Q: What does HSE06 give for the F adatom on freestanding monolayer 2H-WSe$_{2}$ under 4% biaxial tensile strain (remark: such sites, shapes and spins missed their lab check)?
A: The F height above the top atomic layer in charge state 0 is 1.72 Å, the Bader (QTAIM) charge of the F atom, q = 0 is -0.61 e, the total spin magnetization for charge state -1 is 0.0 Bohr magnetons, the d$_{NN}$(F–Se), q = -1 is 2.52 Å, the F height above the top atomic layer in charge state -1 is 1.63 Å and the Bader (QTAIM) charge of the F atom, q = -1 is -0.80 e.